Formula & Space group & Case & Functional & Result \\
\hline
zirconium tin sulfide ZrSnS4 & P1, #1 & Ta incorporated on the Sn sublattice (site 1 of 2), on 1 of 4 sublattice sites & r2SCAN+D3(BJ)-ATM & energy of substitution -2.3 eV \\
lanthanum ruthenium iron silicide La2RuFeSi4 & Amm2, #38 & neutral missing Ru atom, simulation box of 32 atoms & PBEsol & average nearest-neighbor outward relaxation at the defect site -0.239 angstrom; greatest distance moved by any host atom 0.310 angstrom \\